{"formula": "LuY", "sg": "R-3m", "xc": "SevenNet-l3i5 (machine-learned potential)", "remark": "without LO-TO splitting", "highest zone-center phonon frequency [cm⁻¹]": 87}
{"formula": "ordered In₀.₅Ga₀.₅As", "sg": "Cm", "xc": "GGA-PBE", "remark": "doubtful", "shear modulus (Hill average) [GPa]": 30.57, "Young's modulus (Hill average) [GPa]": 77.11, "Poisson's ratio (Hill average)": 0.261, "Vickers hardness (empirical estimate) [GPa]": 4.617, "longitudinal speed of sound in a polycrystal [km/s]": 4.255, "transverse speed of sound in a polycrystal [km/s]": 2.419}